Calculated properties

crystal  case  functional  remark  result
gaseous MnO2Cl⁺  doublet, cation of: chlorodioxomanganese  ωB97X-D3(BJ)  -  Hirshfeld charge on the Mn atom 0.79 e; Hirshfeld charge on each O atom 0.02 e; Hirshfeld charge on the Cl atom 0.17 e; Hirshfeld spin population on the Mn atom 2.16; Hirshfeld spin population on each O atom -0.62; Hirshfeld spin population on the Cl atom 0.09
gaseous MnI(CO)  name: carbonyliodomanganese  ωB97X-D3(BJ)  -  Hirshfeld charge on the Mn atom 0.34 e; Hirshfeld charge on the I atom -0.27 e; Hirshfeld charge on the carbonyl ligand -0.07 e; Hirshfeld spin population on the Mn atom 4.18; Hirshfeld spin population on the I atom 0.07; Hirshfeld spin population on the carbonyl ligand -0.26
gaseous Mn(CO)4⁺  quintet, cation of: tetracarbonylmanganese  ωB97X-D3(BJ)  a ground state's spin is unsure  Hirshfeld charge on the Mn atom 0.25 e; Hirshfeld charge on each carbonyl ligand 0.19 e; Hirshfeld spin population on the Mn atom 3.68; Hirshfeld spin population on each carbonyl ligand 0.08
gaseous Mn(O2CH)⁻  sextet, anion of: (formato)manganese  ωB97X-D3(BJ)  -  Hirshfeld charge on the Mn atom -0.38 e; Hirshfeld charge on the formato ligand -0.62 e; Hirshfeld spin population on the Mn atom 4.93; Hirshfeld spin population on the formato ligand 0.07
gaseous MnOF2⁺  triplet, cation of: difluorooxomanganese  ωB97X-D3(BJ)  -  Hirshfeld charge on the Mn atom 1.01 e; Hirshfeld charge on the O atom 0.10 e; Hirshfeld charge on each F atom -0.05 e; Hirshfeld spin population on the Mn atom 2.50; Hirshfeld spin population on the O atom -0.73; Hirshfeld spin population on each F atom 0.12
gaseous MnO2⁻  quintet, anion of: manganese dioxide  ωB97X-D3(BJ)  -  Hirshfeld charge on the Mn atom 0.16 e; Hirshfeld charge on each O atom -0.58 e; Hirshfeld spin population on the Mn atom 3.90; Hirshfeld spin population on each O atom 0.05
gaseous MnCp(NH2)⁺  quintet, cation of: amido(cyclopentadienyl)manganese  ωB97X-D3(BJ)  -  Hirshfeld charge on the Mn atom 0.57 e; Hirshfeld charge on the cyclopentadienyl ligand 0.35 e; Hirshfeld charge on the amido ligand 0.08 e; Hirshfeld spin population on the Mn atom 4.15; Hirshfeld spin population on the cyclopentadienyl ligand 0.07; Hirshfeld spin population on the amido ligand -0.22
gaseous MnS2⁺  triplet, rearranged, cation of: manganese disulfide  ωB97X-D3(BJ)  -  Hirshfeld charge on the Mn atom 0.65 e; Hirshfeld charge on each S atom 0.17 e; Hirshfeld spin population on the Mn atom 3.27; Hirshfeld spin population on each S atom -0.63
gaseous MnI2  name: manganese diiodide  ωB97X-D3(BJ)  -  Hirshfeld charge on the Mn atom 0.44 e; Hirshfeld charge on each I atom -0.22 e; Hirshfeld spin population on the Mn atom 4.76; Hirshfeld spin population on each I atom 0.12